compound  space group  method  energy of formation [eV per atom]
Ag2Te3S  No. 164  r2SCAN+rVV10  0.00